{"compound": "intermetallic Pd₃Ni₄", "space_group": "R3m", "system": "(11-20) slab, film thickness 5.2 Å", "method": "DFT-r2SCAN", "net magnetic moment [μB per atom]": 0.64}
{"compound": "iron palladium telluride (FePdTe₄)", "space_group": "P2/m", "method": "TM", "net magnetic moment [μB per atom]": 0.10}
{"compound": "intermetallic Ti₃In", "system": "thin film exposing the (10-10) face, thickness ≈ 10 Å, Al substituted for the outermost In", "method": "DFT-r2SCAN", "net magnetic moment [μB per atom]": 0.51}
{"compound": "intermetallic VIr₂", "space_group": "I4₁/amd", "system": "(001) slab, film thickness 11.5 Å", "method": "r²SCAN+D3(BJ)-ATM", "net magnetic moment [μB per atom]": 0.18}
{"compound": "GdCuO3", "space_group": "Pnma", "method": "DFT-HSE06", "net magnetic moment [μB per atom]": 1.40}
{"compound": "intermetallic Co₂Pt₂Cu", "space_group": "Imm2", "system": "(010) slab, film thickness 5.4 Å", "method": "DFT-PBEsol", "net magnetic moment [μB per atom]": 0.88}
{"compound": "Ca3NiMnO6", "space_group": "R-3c", "method": "DFT-PBEsol", "remark": "not the ground state", "net magnetic moment [μB per atom]": 0.45}
{"compound": "iridium cobalt germanide (IrCoGe₂)", "space_group": "Fm-3m", "system": "(110) slab, film thickness 4.2 Å", "method": "DFT (LDA)", "net magnetic moment [μB per atom]": 0.00}
{"compound": "intermetallic BaMn₂Bi₂", "space_group": "I4/mmm", "method": "DFT-r2SCAN", "remark": "not the ground state; doubtful: it relaxed to a cell whose proportions differ from the given one's by over 8%", "net magnetic moment [μB per atom]": 1.88}
{"compound": "intermetallic FeMn₃Co₂Pt₄", "space_group": "Amm2", "method": "BEEF-vdW", "remark": "not the ground state", "net magnetic moment [μB per atom]": 1.74}
{"compound": "YMn₂GeSi", "space_group": "I4mm", "system": "(100) slab, film thickness 7.7 Å", "method": "DFT-r2SCAN", "net magnetic moment [μB per atom]": 0.95}
{"compound": "intermetallic Hf₅Mn₄Ga", "space_group": "P4/mmm", "system": "(110) slab, film thickness 8.9 Å", "method": "DFT-HSE06", "net magnetic moment [μB per atom]": 1.17}
{"compound": "intermetallic FeCoNi₃", "space_group": "Cmcm", "method": "DFT-HSE06", "net magnetic moment [μB per atom]": 1.42}
{"compound": "Co3PdNi3", "space_group": "I4mm", "system": "(100) surface, 3.8 Å film", "method": "DFT-r2SCAN", "net magnetic moment [μB per atom]": 1.30}
{"compound": "LiCrSe2", "system": "(11-20) film, about 7 Å thick ({110} on the underlying cubic axes), with Na for the outermost Li", "method": "DFT-HSE06", "net magnetic moment [μB per atom]": 0.75}
{"compound": "MnAgIn₂Se₂S₂", "space_group": "Fmm2", "method": "DFT-HSE06", "net magnetic moment [μB per atom]": 0.58}